First-principles data

| Compound | Symmetry | Theory | Remark | Result |
|---|---|---|---|---|
| La3CuO6 | Cmc21 | HSE06 hybrid DFT | - | optical dielectric constant 4.61; index of refraction (n) 2.15; birefringence Δn 0.073; reflectivity below the band gap 0.133; α_e 20.6 Å³ per formula unit |
| copper indium aluminum selenide (Cu4In3AlSe8) | P1, triclinic | HSE06+SOC | - | σ/τ in the direction of maximum conductivity at zero doping and T = 600 K 0.00023 ×10¹⁸ per Ω m s; σ/τ in the direction of maximum conductivity at zero doping and T = 900 K 0.012 ×10¹⁸ per Ω m s; electrical conductivity divided by relaxation time (undoped, second-best conducting axis, 600 K) 0.00023 ×10¹⁸ per Ω m s; electrical conductivity divided by relaxation time (undoped, second-best conducting axis, 900 K) 0.011 ×10¹⁸ per Ω m s; undoped σ/τ along the least conducting axis at 600 K 0.00021 ×10¹⁸ per Ω m s; undoped σ/τ along the least conducting axis at 900 K 0.011 ×10¹⁸ per Ω m s |
| Li4SrN2 | I41/amd | r2SCAN meta-GGA | - | mean Li on-site force constant 82 N/m; mean Sr on-site force constant 110 N/m; mean N on-site force constant 129 N/m |
| Ag2PdF4 | I4/mmm | r2SCAN meta-GGA | without LO-TO splitting | highest phonon wavenumber at q = 0 (without LO–TO splitting) 503 cm⁻¹ |